DFT results

Crystal & Symmetry & Case & Functional & Remark & Result \\
\hline
PtNi8 & I4/mmm & (101) surface, 12.8 Å film & r²SCAN & - & magnetic moment per atom 0.7 Bohr magnetons per atom \\
ordered In0.25Ga0.75Se & Cm, no. 8 & 2D form, 2 layers & rVV10 & doubtful & ionization energy 5.7 eV \\
CoNiB & Fdd2, no. 43 & Ga on the Co site (GaCo), 1 in 8 & PBEsol & - & electronic density of states near the Fermi level (within about 0.4 eV) 0.707 states/eV per atom \\
K2CdGeSe4(100) surface & I-42m, no. 121 & 11.9 Å film & mBEEF & - & electron affinity χ 3.6 eV \\
Zn4RuO6 & R-3c & - & PBEsol & - & atomic volume 12 Å³/atom \\
WRu2Si & P4/mmm & (110) surface, 6.0 Å film & r²SCAN & - & surface energy σ 2.7 J/m² \\
Mg2ScZn & F-43m, no. 216 & neutral Mg monovacancy (VMg) (next to 4 Mg and 4 Sc), 32-atom cell, from the pure elements & MACE-MPA-0 (machine-learned potential) & - & defect formation energy 0.0 eV \\
V3Cr3Mn2 & Pmmm, no. 47 & neutral vanadium monovacancy (v_V) (site 2 of 3), 32-atom cell & SCAN+rVV10 & - & electronic density of states near the Fermi level (within about 0.4 eV) 0.744 states/eV per atom \\
TeSe2 & R-3m, no. 166 & 2D form, 5 layers & HSE06+D3 & - & electron affinity χ 5.2 eV \\
ordered MgSe0.5Te0.5(11-20) surface & R3m, no. 160 & 19.7 Å film & LDA & - & electron affinity χ 3.9 eV \\
Pd12CuSn3 & P4/mmm, no. 123 & neutral Cu-on-Pd antisite (CuPd) (site 2 of 5), 32-atom cell, from the pure elements & PET-OMat-S (machine-learned potential) & - & defect formation energy 0.4 eV \\
PdNiCu2 & R-3m, no. 166 & - & EAM (force field) & - & atomic volume 13 Å³/atom \\
M-type LuTaO4 & - & Co on the Ta site (CoTa), 1 in 4 & AK13 & - & total spin moment ms of the cell 2 μB; largest atomic spin magnetic moment 1.065 μB \\
ordered In0.25Ga0.75Te0.5Se0.5 & R3m, no. 160 & neutral Se monovacancy (VSe) (site 1 of 2), 32-atom cell, from the pure elements & PET-OMat-S+D3(BJ) (machine-learned potential) & - & defect formation energy 2.6 eV \\
CaYIn6 & P4/mmm, no. 123 & Sr on the Y site (SrY), 1 in 4 & vdW-DF-cx & - & electronic density of states near the Fermi level (within about 0.4 eV) 0.486 states/eV per atom \\
PbTe & Cmcm, no. 63 & Bi on the Te site (BiTe), 1 in 16 & r²SCAN & doubtful: it includes the strain energy of another functional's geometry & energy of substitution 1.5 eV \\